{"compound": "gallium substituting for aluminum near the interface of amorphous Al2O3 on amorphous InGa3Zn2O8", "system": "distance to interface 2 = 0.3 Å, in a-Al2O3, O coordination number 4", "method": "HISS", "remark": "one site in one model; involves a charge at which the stack's own anions bond to each other; the same calculation in HSE06 missed its lab check", "+2/0 CTL referenced to the VBM of amorphous InGa3Zn2O8 [eV]": 1.60}
{"compound": "interstitial O atom in the vicinity of the a-HfO2/a-InGa3Zn2O8 interface", "system": "6.3 Å into the amorphous InGa3Zn2O8 from interface 1, bonded to 1 Ga + 1 O at charge +1, bonded to 1 Ga + 1 In + 2 Zn at charge -2", "method": "HSE06 hybrid DFT", "remark": "one site in one model; a metastable level; includes a wider rearrangement of the stack; the defect moves or rebonds away from this site; not converged with the cell's size; its depth differs with its charge; this method missed its lab check", "-1/-2 CTL referenced to the VBM of amorphous InGa3Zn2O8 [eV]": 1.41, "conduction band minimum of amorphous InGa3Zn2O8 minus the (-1/-2) charge transition level [eV]": 1.45, "-1/-2 CTL referenced to the VBM of amorphous HfO2 [eV]": 1.04, "conduction band minimum of amorphous HfO2 minus the (-1/-2) charge transition level [eV]": 4.52}